First-principles data

| Crystal | Symmetry | Functional | D(E) averaged from about 0.4 eV below to about 0.4 eV above EF [states/eV per atom] |
|---|---|---|---|
| Ag4Al3 | R3, #146 | DFT-PBEsol | 0.307 |